Calculated properties

## ZnP₂ in Pna2₁, #33
PBEsol+D3(BJ) results
conduction-band effective mass: 0.47 m₀

## RuPt in P4/nmm, #129, neutral Pt monovacancy, 36-atom supercell
hybrid DFT (HSE06) results
N(E) within ~0.4 eV of EF: 0.727 states/eV per atom

## NaAcTe₂(11-20) surface in R-3m, #166, 7.1 Å slab
DFT-PBEsol results
surface energy per unit area: 0.65 J m-2

## MgYPdAu, (110) film, about 12 Å thick, with Zn for the outermost Au
DFT-PBEsol results
work function φ: 3.42 eV

## Rb₂Co₂NiS₄(110) surface in Fmmm, #69, 9.8 Å slab
HSE12s results
ionization potential: 4.31 eV

## Ca₂PtAu(010) surface in Amm2, #38, 5.8 Å slab
r²SCAN+SOC results
work function φ: 3.06 eV

## Ag₃AsS₄(100) surface in I-42m, #121, 11.3 Å slab
DFT (r2SCAN) results
ionization potential: 6.15 eV

## Nb₅Ga₂Sb in I4/mcm, #140, neutral Nb self-interstitial, 32-atom supercell
DFT-PBEsol results
N(E) within ~0.4 eV of EF: 0.497 states/eV per atom